- KNa2VO3 in Pnma: PBE+U net magnetic moment μ 0.00 μ_B/atom
- Gd₃Ni₈Al in P6₃/mmc: PBE+U net magnetic moment μ 1.76 μ_B/atom
- Fe₃CoPt₄Ni₄ in Pmm2: WC net magnetic moment μ 1.25 μ_B/atom
- Fe₃O₄ in F-43m: GGA-PBEsol net magnetic moment μ 1.22 μ_B/atom [experiment: Fe3O4 (magnetite, Fd-3m): saturation moment per atom = 0.586 μB (0 K)]
- BaMnF4 in Cmc21, spins alternating (001) planes: LDA+U net magnetic moment μ 0.00 μ_B/atom
- BiNi in P63/mmc, on the lattice of BiPd: GGA-PBEsol net magnetic moment μ 0.00 μ_B/atom
- ZnMnS₂ in Cm: GGA-PBE net magnetic moment μ 0.00 μ_B/atom
- MnPtBi in P4₂/mmc: GGA-PBEsol net magnetic moment μ 1.47 μ_B/atom
- LiLaVAs₂ in Pmmm, (100)-plane biaxial strain: +3.6%, cell clamped out of plane: rSCAN net magnetic moment μ 0.52 μ_B/atom
- Co₂Nb₂O₇ in C2/c: r2SCAN meta-GGA net magnetic moment μ 0.00 μ_B/atom
- Mn₂AlAs₃ in P-6m2: r2SCAN meta-GGA net magnetic moment μ 1.18 μ_B/atom
- Pb₂ZrRuO₆ in Fm-3m, fixed Ba₂ZrRuO₆ cell: SCAN net magnetic moment μ 0.00 μ_B/atom
- Ni5AgF12 in Cmmm: r2SCAN meta-GGA net magnetic moment μ 0.12 μ_B/atom
- Fe₂CoNi in I-4m2: SCAN net magnetic moment μ 1.98 μ_B/atom
- TiCl₃, 2D sheet: r2SCAN+rVV10 net magnetic moment μ 0.25 μ_B/atom
- Bi₂AlFeO₆ in R3, uniaxial strain ε = -1.5% along [0001]: WC (remark: not the ground state) net magnetic moment μ 0.50 μ_B/atom
- RbMnTe2 in I-4m2, +3% biaxial strain in the (100) plane, other dimensions held: GGA-PBE net magnetic moment μ 1.00 μ_B/atom
- Ni: r2SCAN meta-GGA net magnetic moment μ 0.73 μ_B/atom [experiment: saturation moment per atom = 0.6 μB (fcc)]
- TiCrS₂ in P-3m1: GGA-PBE (remark: doubtful) net magnetic moment μ 0.91 μ_B/atom
- MnSb in P6₃/mmc: revTPSS net magnetic moment μ 1.59 μ_B/atom [experiment: saturation moment per atom = 1.75 μB (0 K)]
- CsNiCl₃ in P6₃/mmc, uniaxial strain ε = -1.2% along [0001]: r2SCANh net magnetic moment μ 0.40 μ_B/atom
- BaNiAuAl₂ in P4/nmm: GGA-PBE net magnetic moment μ 0.00 μ_B/atom
- CoAgCu₂ in C2/m, ε_biax = +2% in the (001) plane: GGA-PBE net magnetic moment μ 0.40 μ_B/atom
- RuIr in Pm-3m, fixed RuAl cell: GGA-PBE net magnetic moment μ 0.30 μ_B/atom